First-principles data

HSE06 predicts that a (110)-oriented Ta3VW4 surface [P4/mmm, No. 123] (d_slab = 11.2 Å) (remark: doubtful) has a near-Fermi-level density of states (DOS, window half-width ≈ 0.2 eV) of 0.692 states/eV per atom.